Calculated properties

formula, symmetry, case, functional, remark, result
AlB2-type ErSi2, -, "uniaxially strained by +2% along [0001], zero transverse strain", GGA-PBEsol, "doubtful: the cells may be in different spin or electronic states, so their differences needn't come from the stated change", average DOS within approximately ±0.2 eV of the Fermi level 3.439 states/eV per atom; average v_F 0.591 10⁵ m/s; spin polarization near the Fermi level -90.20 %; highest spin moment of any atom 2.372 Bohr magnetons; E_strained − E_unstrained 34.69 meV atom⁻¹
WZrSe2Te2, "P2/m, no. 10", -, r²SCAN+rVV10, -, average DOS within approximately ±0.2 eV of the Fermi level 0.513 states/eV per atom